DFT results

Pt3CoAl4 [R3] / PET-OMat-S (machine-learned potential) / shear modulus (Hill average) 74.70 GPa / Young's modulus (Hill average) 196.2 GPa / elastic constant C11 281.0 GPa / elastic constant C12 129.9 GPa / elastic constant C13 122.1 GPa / elastic constant C33 268.3 GPa
KTaO3 [Pm-3m] / DFT-r2SCAN / shear modulus (Hill average) 135.3 GPa / Young's modulus (Hill average) 334.0 GPa / highest zone-centre vibration of the computed cell 929.1 cm⁻¹ / Poisson's ratio (Hill average) 0.234 / longitudinal speed of sound in a polycrystal 7.458 km/s / transverse speed of sound in a polycrystal 4.395 km/s; vs experiment: shear modulus = 124 GPa, Young's modulus = 316 GPa, Poisson's ratio = 0.27
Al<sub>3</sub>P<sub>2</sub>As [No. 119] / MACE-MPA-0 (machine-learned potential) / shear modulus (Hill average) 42.05 GPa / Young's modulus (Hill average) 109.7 GPa / elastic constant C11 159.2 GPa / elastic constant C12 44.90 GPa / elastic constant C13 76.20 GPa / elastic constant C33 127.4 GPa
GeSi2 [Cm] / DFT-PBEsol / shear modulus (Hill average) 58.38 GPa / Young's modulus (Hill average) 142.6 GPa
RbTlTe [Pnma] / PET-MAD-S 1.6 (machine-learned potential) / shear modulus (Hill average) 5.35 GPa / Young's modulus (Hill average) 14.07 GPa / Poisson's ratio (Hill average) 0.314 / longitudinal speed of sound in a polycrystal 1.903 km/s / transverse speed of sound in a polycrystal 0.991 km/s / elastic Debye temperature 94.67 K
TiSiC<sub>2</sub> [No. 186] / PET-OMAD-S (machine-learned potential) / shear modulus (Hill average) 78.54 GPa / Young's modulus (Hill average) 205.6 GPa / elastic constant C11 318.7 GPa / elastic constant C12 114.1 GPa / elastic constant C13 103.2 GPa / elastic constant C33 336.9 GPa
TlCl [No. 225] / PBE+SOC / shear modulus (Hill average) 6.91 GPa / Young's modulus (Hill average) 18.44 GPa / elastic constant C11 36.72 GPa / elastic constant C12 9.30 GPa / elastic constant C44 4.21 GPa; vs experiment: TlCl (Pm-3m): shear modulus = 9.3 GPa, Young's modulus = 25 GPa
L12 MnNi3 [Pm-3m] / PET-OMat-S (machine-learned potential) / shear modulus (Hill average) 90.45 GPa / Young's modulus (Hill average) 232.0 GPa / elastic constant C11 246.6 GPa / elastic constant C12 143.7 GPa / elastic constant C44 131.9 GPa
Al2PAs [P-4m2] / MACE-MPA-0 (machine-learned potential) / shear modulus (Hill average) 40.89 GPa / Young's modulus (Hill average) 106.8 GPa / elastic constant C11 155.8 GPa / elastic constant C12 44.46 GPa / elastic constant C13 74.27 GPa / elastic constant C33 127.9 GPa
TiSi<sub>4</sub>C<sub>5</sub> [No. 160] / PET-OMat-S (machine-learned potential) / shear modulus (Hill average) 120.4 GPa / Young's modulus (Hill average) 298.9 GPa / elastic constant C11 407.9 GPa / elastic constant C12 98.35 GPa / elastic constant C13 73.10 GPa / elastic constant C33 426.4 GPa
SiSn [C2/m] / DFT-r2SCAN / shear modulus (Hill average) 42.16 GPa / Young's modulus (Hill average) 103.6 GPa / Poisson's ratio (Hill average) 0.229 / Vickers hardness (empirical estimate) 6.366 GPa / longitudinal speed of sound in a polycrystal 5.152 km/s
B1 SrO / DFT (LDA) / shear modulus (Hill average) 63.68 GPa / Young's modulus (Hill average) 158.6 GPa / elastic constant C11 207.5 GPa / elastic constant C12 51.75 GPa / elastic constant C44 55.66 GPa; vs experiment: shear modulus = 58.7 GPa, Young's modulus = 143 GPa (cubic, polycrystal, 293 K), C11 = 170 GPa (rocksalt), C12 = 46 GPa (298 K), C44 = 56 GPa (NaCl type, single crystal, 298 K, adiabatic)
HgMg<sub>3</sub>S<sub>3</sub>Se [No. 156], on the lattice of HgCd3S3Se / DFT-r2SCAN / shear modulus (Hill average) 19.99 GPa / Young's modulus (Hill average) 51.16 GPa / elastic constant C11 66.90 GPa / elastic constant C12 27.80 GPa / elastic constant C13 20.83 GPa
In<sub>2</sub>AsSb [No. 115] / DFT-PBEsol (remark: doubtful) / shear modulus (Hill average) 20.82 GPa / Young's modulus (Hill average) 54.59 GPa / elastic constant C11 77.89 GPa / elastic constant C12 29.09 GPa / elastic constant C13 37.93 GPa / elastic constant C33 68.12 GPa
AgSrAs [No. 131] / PET-OMAD-S (machine-learned potential) / shear modulus (Hill average) 11.44 GPa / Young's modulus (Hill average) 31.17 GPa / elastic constant C11 117.0 GPa / elastic constant C12 11.51 GPa / elastic constant C13 18.92 GPa / elastic constant C33 41.33 GPa
Ca<sub>3</sub>Ag<sub>3</sub>P<sub>2</sub>As [No. 174] / DFT-PBEsol (remark: doubtful) / shear modulus (Hill average) 48.78 GPa / Young's modulus (Hill average) 121.2 GPa / elastic constant C11 140.1 GPa / elastic constant C12 45.77 GPa / elastic constant C13 48.51 GPa / elastic constant C33 139.7 GPa